DFT results

Formula, Space group, Functional, γ_surf [J/m²]
Ca4Ni2RuC5(1 0 0), C2/m, r²SCAN, 1.07
Hf2TlC MAX phase(0001), -, r²SCAN, 1.80
VSb3O7(1 1 -3), P-1, GGA-PBEsol, 0.41
Ti4CN(1 0 -1), P21/c, r²SCAN, 2.83